First-principles data

## lead oxide (Pb3O4) (space group P42/mbc, #135)
r2SCAN, of the electrons alone, at long wavelengths results
refractive index n: 2.294
refractive index anisotropy (Δn): 0.032
observed: refractive index = 2.42 (at 589 nm), size of the birefringence = 0.01 (tetragonal, at 589 nm)

## Cs2Ga2As2O7 (space group Imm2, #44)
r2SCAN+rVV10 results
theoretical bandgap: 4.02 eV

## intermetallic HgPb2 (space group I4/mmm, #139)
PBEsol with the coupling to phonons results
Sommerfeld coefficient: 6.03 mJ/(mol K²)

## RhSb (space group Pnma)
DFT-PBEsol results
intrinsic (phonon-limited) resistivity along the easy transport direction at room temperature: 23.59 μΩ-cm
electrical resistivity anisotropy ratio (max/min): 1.76
phonon contribution to the electrical resistivity at 77 K (Ziman formula): 5.12 μΩ-cm
phonon-limited temperature coefficient of resistivity α (300 K): 0.36 % per K
Drude scattering time τ at room temperature: 13.7 fs
unscreened plasma energy ħω_p calculated with the PBEsol functional: 3.46 eV

## intermetallic LiTc2Rh3 (space group Amm2, #38)
DFT-r2SCAN results
D_calc: 10.40 g/cm3
energy above the convex hull of competing phases: 112 meV atom⁻¹
cohesive energy per atom: 5.15 eV per atom
Fermi-level density of states: 0.73 per eV per atom

## YNbP (space group Pnma)
r2SCAN, for the best-conducting or the mean polarisation results
remark: above a zero of ε1 at 0.55 eV that is too damped to count
Epl of the lowest plasmon mode (best-conducting or average polarization): 17.88 eV

## GaSiS (space group R-3m, #166)
r2SCAN+D4 results
net magnetic moment μ: 0.00 μB per atom

## Mg2PdSi (space group F-43m)
r2SCAN, for the best-conducting or the mean polarisation results
Epl of the lowest plasmon mode (best-conducting or average polarization): 14.81 eV

## lutetium gold silicide (LuAuSi) (space group P-6m2, #187)
DFT-r2SCAN results
E_f: -0.81 eV per atom

## Sn3SeS2 (space group Ama2, #40)
DFT-r2SCAN results
optical dielectric constant: 12.37
frequency of the softest optical mode at the Brillouin-zone center: 45 cm-1
highest phonon frequency at Γ with the non-analytical term correction: 281 cm-1

## cesium silver arsenide (CsAg2As) (space group R-3m, #166)
DFT-PBE results
net magnetic moment μ: 0.00 μB per atom

## kesterite-type Cu2ZnSiS4, temperature: 300, bands: hse06, carriers: holes, doping: 19
r2SCAN's bands fitted to HSE06's (with spin-orbit coupling) results
bandgap of the input band structure (HSE06 with SOC): 2.97 eV